Calculated properties

ferroelectric Pca2_1 ZrO2(111) film sandwiched between Ru(0001) electrodes under short-circuit conditions, 8 cation planes thick, hcp Ru strained to fit the film, abrupt single-domain model, polarization counted from cubic fluorite, planes counted from the interface that the polarization points away from by r2SCAN+rVV10 (remark: not checked against measurements) -> polar cation–anion off-centring along the film normal in cation layer 1 0.16 Å, polar cation–anion off-centring along the film normal in cation layer 2 0.19 Å, polar cation–anion off-centring along the film normal in cation layer 3 0.18 Å, polar cation–anion off-centring along the film normal in cation layer 4 0.18 Å, polar cation–anion off-centring along the film normal in cation layer 5 0.18 Å, polar cation–anion off-centring along the film normal in cation layer 6 0.18 Å